Computed values

Crystal; Symmetry; System; Theory; Remark; Result
additional gallium atom in the amorphous Ta40W35Si25 matrix; -; relaxed from the largest voids, mean over sites; r²SCAN; a learned potential made the glass; "QTAIM charge of Ga at the saddle point of the hop with the smallest migration barrier -0.46 e; Bader volume of Ga at the transition state of the easiest hop 15.2 Å3; magnetic moment of Ga at the saddle point of the jump with the lowest migration barrier 0 μ_B; nearest-neighbor distance of Ga at the saddle point of the lowest-barrier hop 2.37 Å"
single Au adatom on the hydroxylated (0001) surface of α-Al2O3, 15.3 bridging OH groups per square nanometre; -; -; HSE06//r²SCAN+rVV10; the same calculation in r2SCAN+rVV10 missed its lab check on barriers; "lowest hopping diffusion barrier 0.330 eV; ΔE_hop, second easiest direction 0.394 eV"
magnesium oxide (MgO); Fm-3m; V_{Mg} center, net spin 3 μB at charge +1 and 2 μB at charge 0; HSE06; "the carrier changes its orbital on the way; from an extrapolated curve; such barriers missed their lab check, and real ones can be far lower"; "classical thermal barrier for hole capture from the 1D configuration-coordinate model, starting charge state 0 0.09 eV; Marcus barrier for valence-band hole capture by the 0 charge state 0.09 eV"
AlN(10-10) fully covered with Al–NH2 and N–H groups (one adsorbate per top-layer Al or N); -; "band of the bend of NH bonded to three Al (the highest in wavenumber of 4 such; one mode per cell) at the reacting site before the step N-H* + N-Hf(NH2)3* → (N)2Hf(NH2)2* + NH3 (earlier: HfCl4 binds at N-H and loses Cl as HCl, then NH3 replaces the grafted group's Cl with NH2, releasing HCl (three times)), 0.9 nm² cell"; rev-vdW-DF2; not checked against measurements; IR intensity per cell from the dynamic dipole normal to the surface 0.0 km/mol
one Ar atom on free-standing monolayer 1H-MoS2 with a vacancy of one Mo and three of its S neighbours (cut from the upper face); -; -; r²SCAN+rVV10; "r2SCAN+rVV10 missed its lab check on the few such cases measured; the defect has reconstructed, with an atom moved to another site"; "saddle-point energy for passage through the sheet, referenced to the gas phase 4.04 eV; physisorption energy on the upper side, negative if bound -0.115 eV; energy in the potential well inside the pore with respect to the isolated gas species -0.149 eV; adsorption energy (in its physisorption well on the way out below, negative if bound) -0.164 eV; transition-state energy above the upper-side physisorption well for passing through the sheet 4.16 eV; maximum energy along the penetration path relative to the in-pore well 4.19 eV"
VC; Fm-3m; in tension along [111], other stresses relaxed; r²SCAN; "run without spin, though a magnetic state lies lower at the highest stress; past the first instability in r2SCAN"; "true stress σ at a tensile strain of 25% 80.3 GPa; true stress σ at a tensile strain of 27.5% 83.0 GPa; true stress σ at a tensile strain of 30% 84.9 GPa; true stress σ at a tensile strain of 32.5% 86.0 GPa; true stress σ at a tensile strain of 35% 86.0 GPa; true stress σ at a tensile strain of 37.5% 84.2 GPa"
a-InGaZnO (In:Ga:Zn = 4:1:1); -; In atom (bonded to 6 O at 2.13 to 2.35 Å) (the lower in coupling of 2 such), defect-free, quenched sample 5; r²SCAN with semicore states; "such values missed their lab check, which had only other elements; a learned potential made the glass; the sign means little, as η is near 1"; ¹¹⁵In C_Q -212 MHz
gas-phase dissociative ionization e⁻ + YCl2(NHtBu) → YCl(NHtBu)⁺ (rearranged) + Cl + 2 e⁻; -; -; PBE0-D3(BJ)//ωB97X-D3(BJ); not checked against measurements; thermodynamic threshold energy at 0 K 10.85 eV
SiHCl2* → SiCl2* + H* on Si-terminated HfSi(210) (b < c < a); -; -; optB88-vdW//rev-vdW-DF2; not checked against measurements; ΔE of reaction with adsorbates at infinite separation 0.26 eV
solid Al(C4H11N)(StBu)3 (C4H11N has SMILES CCN(C)C); -; molecular crystal, space group Pbca, 8 formula units per primitive cell; rev-vdW-DF2; "this method missed its lab check on differences between like compounds; this functional's sublimation energies depend on the pseudopotentials"; "static sublimation energy without vibrational contributions 144.8 kJ/mol; estimated sublimation enthalpy ΔH_sub at 298 K (static ΔE_sub − 2RT) 139.8 kJ/mol; E_coh (relative to isolated molecules at the in-crystal geometry) 153.0 kJ/mol; conformational energy change from the in-crystal to the relaxed gas-phase geometry -8.2 kJ/mol"
amorphous InGaZnO4; -; reaction Ga-O + NH3 → Ga-NH2 + H-O of one molecule with one Ga-O bond, at one 1.84 Å bond picked as typical, with the attacked Ga bonded to 4 O, and the leaving O to 2 Ga and 1 Zn at angles of 115° and 122° to the bond; r²SCAN on r²SCAN+rVV10 geometries; "the same calculation in r2SCAN+rVV10 missed its lab check on reaction energies; a learned potential made the glass; other bonds change too; the search is unsure in glasses with a metal; the attacked bond doesn't fully break; includes a lasting rearrangement of the glass"; ΔrE relative to the infinitely separated molecule and glass, negative if exoergic 1.81 eV
cobalt (Co); Fm-3m; free-standing (111) slab, 4 nm thick,, 20 atomic layers; GGA-PBEsol; not checked against measurements; "per-atom excess energy E_exc vs. bulk (0 K) 0.080 eV/atom; energy relative to bulk, normalised to the nominal surface area (T = 0 K) 2.45 J/m^2"
transition state of the gas-phase protolysis MoH2(EtCp)2 + N2H4 → MoH(NH2NH)(EtCp)2 + H2; -; singlet path; ωB97X-D3(BJ); -; "imag. freq. (abs. value) 524 cm⁻¹; sum of Hirshfeld charges on the atoms of the first reactant -0.10 e"
reaction Ru(PhEt)(chd)* + O* → Ru(chd)* + cyclo[C(CH2CH3)(O)CHCHCHCHCH]* on Ru(0001) precovered with 5.0 O per nm²; -; 1.59 nm² cell, PhEt: ethylbenzene, chd: 1,3-cyclohexadiene; RPBE//rev-vdW-DF2; only an estimate, as no saddle converged; E_act vs. separately adsorbed reactants 2.00 eV
a-InGaZnO (In:Ga:Zn = 3:2:1); -; "O atom (neighbours Ga at 1.90 Å (which has 4 O), In at 2.28 Å (5 O), In at 2.34 Å (6 O), In at 2.35 Å (5 O); 2.48 Å from the defect) at an O vacancy (charge 0; the missing O was bonded to 4 In; nearest metals In at 1.7 Å, In at 2.1 Å, In at 2.1 Å, In at 2.3 Å and Ga at 3.3 Å), 1 eV broadening, energy scale calibrated to ZnO's measured peak"; r²SCAN with a full core hole; "such values missed their lab check; a learned potential made the glass"; "O K-edge absorption onset at a cross section of 0.25 Mb 531.28 eV; normalized first moment of the O K-edge XAS spectrum over 528–548 eV 538.03 eV; E_peak (O K-edge XAS, peak 1 of 3) 534.1 eV; energy of the 2nd of 3 peaks in the O K-edge XANES 537.0 eV; hν at O K-edge XAS peak 3 of 3 545.0 eV"
thermal ALD of Pt on Pt(111) from Pt(CH3)3Cp, then HCOOH; -; doses: 10 Pa for 2 s then 100 Pa for 10 s, with 5 s purges; a mean-field microkinetic model on r²SCAN+rVV10//rev-vdW-DF2 (worse than guessing on published processes); "this model missed its lab check; the precursor already loosens a ligand as it lands; the model has no sink for the precursor's carbon, so any that stays limits growth; no growth of Pt, with solid C favoured; that may be false, as this functional puts deposition too far uphill"; "net Pt atom uptake per ALD cycle at 100 °C 0.0053 atoms/nm²; net Pt atom uptake per ALD cycle at 300 °C 0.00 atoms/nm²; net Pt atom uptake per ALD cycle at 400 °C 0.00 atoms/nm²"
aminated monoclinic HfO2(001) with surface densities of 3.8 bridging NH2/nm² and 3.8 bridging OH/nm²; -; band of the symmetric N-H stretch of weakly hydrogen-bonded NH2 bonded to two Hf (one mode per cell) at the reacting site after the step N-H* + MoO2Cl2 → N-MoO2Cl* + HCl, 1.1 nm² cell; rev-vdW-DF2; the product may have lower forms; average bond length for the stretching mode 1.026 Å
Ga7AlAs8; F-43m; Ta_{Al} center, an ordered alloy; G₀W₀@r²SCAN + r²SCAN relaxation energies; "spin-orbit coupling matters here, and is left out; less sure for a partly filled d or f shell; a charge may not be stable; not converged with the cell's size; not checked against measurements"; ε(2+/1+) − Ev 0.37 eV
luzonite Ga3AlAs4; -; Si_{Ga} center, an ordered alloy, in the growth that favours it most, with chemical potentials relative to the elements of -0.16 eV for Si and -0.82 eV for Ga; r²SCAN with HSE06 band edges + a hydrogenic model with r²SCAN's band mass; not checked against measurements; formation energy E_f of the defect with charge 0 for a Fermi level at the top of the valence band 1.22 eV
4H polytype of SiC (P6₃mc) in which titanium occupies 1.56% of the carbon sites (7.6×10²⁰ dopants per cm³); -; periodic array of neutral dopants, site beside 4 Si (quasi-cubic), at the undoped r2SCAN lattice, site symmetry m, no spin-orbit coupling; r²SCAN; not checked against measurements; "centre of the Ti d level in the conduction band measured from the top of the valence band 2.84 eV; E_min − E_VBM for the Ti d level in the conduction band 2.66 eV; upper edge of the titanium d resonance in the conduction band with respect to the valence-band maximum 3.36 eV; occupancy of the Ti d level in the conduction band 0.0 %; degree of localisation on Ti of the Ti d level in the conduction band 49 %"
HZO (HfZrO4); Pc; Ta_{Hf}–N_{O} center, polar orthorhombic phase, Hf and Zr in alternate (001) planes, charge -2, on the O site with 2 Hf at 2.13 to 2.25 Å and 2 Zr at 2.13 to 2.26 Å, atom: N with 1 Ta at 1.98 Å, 2 Zr at 2.15 to 2.21 Å and 1 Hf at 2.21 Å, part of the defect; r²SCAN; -; net Bader charge on N in the ground state -1.66 e
low quartz (silica); -; Hf_{Si}–As_{Si} center, in its lowest form at each charge; HSE06; not checked against measurements; "E_f(strained) − E_f(unstrained) for q = +1 at EF = E_VBM, hydrostatic ΔV/V0 = -1.5% 53 meV; E_f(strained) − E_f(unstrained) for q = +1 at EF = E_VBM, hydrostatic ΔV/V0 = +1.5% -44 meV; formation energy at -2% (001) biaxial strain relative to the unstrained crystal, charge state +1, Fermi level at the valence band maximum 118 meV; formation energy at +2% (001) biaxial strain relative to the unstrained crystal, charge state +1, Fermi level at the valence band maximum -77 meV; E_form(ε = -1%) − E_form(ε = 0), uniaxial σ ∥ [100], q = +1, EF = EV, lowest-energy orientation -37 meV; E_form(ε = +1%) − E_form(ε = 0), uniaxial σ ∥ [100], q = +1, EF = EV, lowest-energy orientation -50 meV"
amorphous In-Zn oxide (In:Zn = 5:1); -; "O atom (bonded to 3 In; to 4 In without the defect; 1.44 Å from the defect) at an O vacancy (charge +2; the missing O was bonded to 4 In; nearest metals In at 2.2 Å, In at 2.2 Å, In at 2.4 Å, In at 2.4 Å and In at 3.0 Å)"; r²SCAN; "such values missed their lab check; a learned potential made the glass"; "C_Q(¹⁷O) -3.27 MHz; quadrupolar asymmetry 0.50"
amorphous indium gallium oxide with an atomic In:Ga ratio of 1:5; -; "Ga atom (bonded to 5 O; 3.77 Å from the defect) at an O vacancy (charge 0; the missing O was bonded to 1 In and 2 Ga; nearest metals Ga at 1.5 Å, In at 1.8 Å, Ga at 2.3 Å, Ga at 3.2 Å and Ga at 3.4 Å)"; HSE06 on r²SCAN geometries; "such values missed their lab check; a learned potential made the glass"; NQCC C_Q for Ga-71 16.9 MHz
zero-bias junction of FE Hf0.5Zr0.5O2(001) (Pca2_1) with O-terminated IrO2(100) on both sides; -; 8 cation planes thick, ordered alloy, rutile IrO2 strained to fit the film, abrupt single-domain model, polarization counted from cubic fluorite, with 1/2 O added and 1/2 H added for each outermost cation at its top interface, at the top electrode; RPBE on r²SCAN+rVV10 geometries; "the same calculation in r2SCAN+rVV10 missed its lab check; sensitive to spin; includes any change in the interface's bonding"; ΔφBn on switching P from pointing toward the electrode to pointing away from it 0.08 eV
reaction Ni(tmeda)Cl2* + Al(N(CH3)2)2* → Ni(tmeda)Cl* + Al(N(CH3)2)2Cl* on Al-terminated NiAl(100); -; tmeda: tetramethylethylenediamine; optB88-vdW//rev-vdW-DF2; this method puts whole depositions too far uphill; ΔE of reaction with adsorbates at infinite separation -0.57 eV
clean (111) surface of rhodium; -; Co atom (bonded to H and 4 C, and to 3 Rh of the surface) of intact adsorbed CoCp2, coverage 1.01 per nm²; r²SCAN+rVV10; "partly dissociated, with a bond stretched by over 18%; includes a rearrangement of the slab"; "bond distance R(Co–H) 1.85 Å; distance from Co to its nearest bonded C neighbour 2.00 Å; largest bond length d(Co–C) 2.27 Å; shortest Co–Rh_surf bond distance 2.39 Å; maximum Co–Rh bond distance to the substrate 2.54 Å; height h above the top non-H atom of the adsorbate-free slab 2.0 Å"
amorphous In-Ga-Zn oxide (In:Ga:Zn = 5:1:3); -; "In atom (bonded to 5 O and 1 H; to 5 O without the defect; 1.90 Å from the defect) at interstitial H (charge -1; as H on metal; nearest metals In at 1.8 Å, In at 1.9 Å, Zn at 2.7 Å, Zn at 3.4 Å and In at 3.4 Å)"; HSE06 on r²SCAN geometries; "such values missed their lab check, which had only other elements; a learned potential made the glass; usually not the lowest form at this charge; includes a lasting rearrangement of the glass"; ¹¹⁵In C_Q -201 MHz
C2H4 adsorption on Si(100)-2×1 with a single F on each atom of every dimer; -; coverage 0.85 per nm², intact; r²SCAN+rVV10; at best metastable, as a reacted form is lower in r2SCAN+rVV10; "adsorption-induced deformation energy of the surface 0.03 eV; deformation energy of the adsorbate 0.00 eV; adsorbate-surface interaction energy relative to the deformed fragments -0.25 eV; non-local dispersion part of the adsorption energy -0.13 eV; adsorption ΔZPE 0.04 eV; ω_max of the adsorbate (harmonic) 3231 cm⁻¹"
hydroxylated (001) face of anatase-phase TiO2 bearing 4.7 terminal OH groups per square nanometer; -; adsorbed product of the step O-Ti(OEt)3* + H2O → O-Ti(OH)(OEt)2* + EtOH (earlier: Ti(OEt)4 monomer binds at O-H and loses OEt as EtOH), coverage 0.78 per nm²; r²SCAN on r²SCAN+rVV10 geometries; "the real surface's full reconstruction is left out; the product may have lower forms"; ΔVL on adsorption with respect to the adsorbate-free substrate -0.42 eV
palladium silicide (Pd2Si); P-62m; Al_{Pd} center, the lowest of the inequivalent sites, rich limits set by the pure elements or spontaneous vacancies, ignoring other compounds; r²SCAN; not checked against measurements; "solution energy of Al under Pd-rich conditions, relative to bulk Al 0.49 eV; solution energy of Al under Si-rich conditions, relative to bulk Al -0.54 eV"
CuCl(110); -; reaction Cu* + Cl* + H(Me2amd)(g) → Cu vacancy + Cu(Me2amd)(g) + HCl(g) (Me2amd = N,N'-dimethylacetamidinate) at a top Cu atom (originally bonded to 3 Cl), 1.60 nm² cell; r²SCAN+rVV10; "this method missed its lab check on which materials etch; the whole slab distorted, so it may not be the real surface"; overall reaction energy per atom removed 3.95 eV